Computed values

Calculations on Al2In3P4Sb (R3m, no. 160) with mTASK yield an electron effective mass of 0.16 m_e.
Calculations on Ga2Al2BaO7 (P63/m, no. 176) (at 6 GPa) with r2SCAN+rVV10+SOC yield an electron effective mass of 0.40 m_e.
With r2SCAN+D3(BJ), we obtain for C6H4F4Br2Bi2 (P-1, no. 2) an electron effective mass of 1.51 m_e.
Calculations on C7H8S (P21, no. 4) with rVV10 yield an electron effective mass of 1.35 m_e.
With GLLB-SC, we obtain for Sn2HfS6 (C2/m, no. 12) an electron effective mass of 0.79 m_e.
Calculations on GaAlLi2K4P4 (I222, no. 23) (+1.5% biaxial strain in the (001) plane) with LDA yield an electron effective mass of 0.61 m_e.
Calculations on Ga4Al3InAs6Sb2 (Cm) (+2.4% uniaxial strain along [100]) with PBEsol (remark: doubtful: the gap is so narrow that the bands may be inverted) yield an electron effective mass of 0.04 m_e.
With r2SCAN, we obtain for Al2YLa3O9 (P3m1, no. 156) an electron effective mass of 0.61 m_e.